DFT results

- neutral Ca atom interacting with a neutral Xe atom in vacuum, lowest electronic state found, relative to the separated-atom limit: scalar-relativistic ωB97M-V (remark: not checked against measurements) V(r = 2 Å) 7.949 eV, V(r = 2.2 Å) 4.324 eV, V(r = 2.4 Å) 2.408 eV, V(r = 2.6 Å) 1.398 eV, V(r = 2.8 Å) 0.854 eV, V(r = 3 Å) 0.543 eV
- monoclinic ZrO2 in P21/c, interstitial O, charge +1, spin 1/2, about C1 symmetry: r2SCAN on HSE06 geometries (remark: this charge is never the stable one) total oxygen spin population 1.03 electrons, total zirconium spin population -0.03 electrons